## PtAl6Si2 in P-62m
DFT-PBEsol results
energy of formation: -0.29 eV/atom

## Rb2TlInTe2 in Pm
DFT-PBEsol results
energy of formation: -0.56 eV/atom

## Li2InAlSe2S2 in C2
vdW-DF2 results
energy of formation: -1.28 eV/atom

## Ba2LaRuO6 in P-1
DFT-r2SCAN results
remark: not the ground state
energy of formation: -2.65 eV/atom

## CaPt2GaSi in I4mm
DFT-PBEsol results
energy of formation: -0.89 eV/atom

## BaPtIn3 in I4mm
TM results
energy of formation: -0.54 eV/atom

## Ti4NbCu3 in P4/mmm
DFT-HSE06 results
remark: doubtful
energy of formation: -0.01 eV/atom

## CuAg in P-3m1
optPBE-vdW results
energy of formation: 0.09 eV/atom

## K3Li3P2 in R-3m
r2SCAN+D4 results
energy of formation: -0.54 eV/atom

## Mg2TiO4 in Imma
optPBE-vdW results
remark: doubtful: it includes the strain energy of another functional's geometry
energy of formation: -3.15 eV/atom
experiment: Mg2TiO4 (Fd-3m): formation enthalpy = -2164 kJ/mol, or -3.2041 eV/atom (298 K)

## Sc2Cu2GeSn in P3m1
DFT-HSE06 results
energy of formation: -0.66 eV/atom

## Sc4Ti2MgZnN2 in I4/mmm
DFT-r2SCAN results
energy of formation: -0.94 eV/atom

## LaHTeSe in Pm
MS1 results
energy of formation: -1.14 eV/atom

## CaInSeS in R3m
TM results
energy of formation: -1.18 eV/atom

## YIn2AlN4 in Pmm2
DFT-PBEsol results
energy of formation: -0.68 eV/atom

## Sb3Al2P3As2 in Imm2
DFT-r2SCAN results
energy of formation: 0.00 eV/atom

## CsTlTeSe4 in Cm
r2SCAN+SOC results
remark: doubtful: it includes the strain energy of another functional's geometry
energy of formation: -0.47 eV/atom

## Zr2HfC3 in Immm
DFT (LDA) results
remark: doubtful: it includes the strain energy of another functional's geometry
energy of formation: -0.96 eV/atom

## Rb2InBiBr6 in R3
PET-MAD-S 1.6 (machine-learned potential) results
energy of formation: -1.43 eV/atom

## Zn2PbSeS3 in Cm
PBEsol+D3 results
energy of formation: -0.48 eV/atom

## LiGaSiSe4 in I-4
DFT-r2SCAN results
energy of formation: -0.83 eV/atom

## LuAlTa2O8 in Cmmm
MS1 results
energy of formation: -3.08 eV/atom

## Mg2RhAu4 in I4/mmm
DFT-HSE06 results
energy of formation: -0.41 eV/atom

## RbGaGeCl6 in P312
DFT-PBEsol results
energy of formation: -1.25 eV/atom